Simulation summary

Sr2AuAl (R3m)
functional: GGA-PBEsol
elastic Debye temperature θD: 144.1 K

Cs2MgI3Cl (Immm)
functional: GGA-PBEsol
elastic Debye temperature θD: 113.7 K

SrMg2SbBi (P3m1)
functional: LDA
elastic Debye temperature θD: 242.6 K

RbAlCl6 (P1)
functional: GGA-PBEsol
elastic Debye temperature θD: 112.8 K